Computed values

Formula & Symmetry & System & Theory & Remark & Result \\
\hline
(110) Sc2AgGa surface & P4/mmm & 7.0 Å thick film & DFT-LDA & doubtful: it includes the strain energy of another functional's geometry & specific surface energy 1.43 J/m2 \\
Mg3AuN & Pm-3m & Cl substituting for N, 1 in 8 & DFT-LDA & doubtful: it includes the strain energy of another functional's geometry & energy of substitution 2.84 eV \\
Ca2IrPt3Si4 & P-4m2 & neutral Ca vacancy (V_Ca), supercell of 30 atoms & r²SCAN & - & average displacement of first-nearest-neighbor atoms away from the defect site -0.016 angstrom; max. displacement of host atoms 0.038 angstrom \\
PbCdS2 & P1 & - & r²SCAN+rVV10 & - & calculated largest energy gap near the Fermi level 1.253 eV; calculated HOMO-LUMO gap 1.253 eV \\
γ-H4NBr & - & two-dimensional crystal, 2-layer & rev-vdW-DF2 & - & VBM depth below vacuum 7.27 eV \\
ordered In0.625Ga0.375As & Pm & neutral In vacancy (V_In) (site 4 of 5), supercell of 32 atoms & WC & - & calculated HOMO-LUMO gap 0.000 eV \\
La6NO5 & C2/m & (010) surface, 16.3 Å film & r²SCAN+rVV10 & - & average DOS within approximately ±0.2 eV of the Fermi level 0.559 states/eV per atom \\
(110) HfNb2Mo surface & P4/mmm & 6.8 Å thick film & HSE & - & workfunction 4.59 eV \\